DFT results

In6ZrBa [P4/mmm], uniaxial strain ε = +1% along [001]; PET-MAD-S 1.6 (machine-learned potential); energy relative to the unstrained structure 0.457 meV/atom; uniaxial stress (tension positive) 0.584 GPa